Simulation summary

Ag₃NO₃Se (R3c), Bi_Se center, 1 in 4 | BLYP (remark: doubtful: it includes the strain energy of another functional's geometry) | substitution energy E_sub: 0.72 eV
HfZr₆C₂N₅ (Imm2), O_C center (next to 2 Hf and 4 Zr), 1 in 4 | AM05 (remark: doubtful: it includes the strain energy of another functional's geometry) | substitution energy E_sub: -3.21 eV